Formula & Symmetry & Theory & Mean atomic volume [Å^3/atom] \\
\hline
V3Pd2 & #139 & PET-OMat-S (machine-learned potential) & 14.2 \\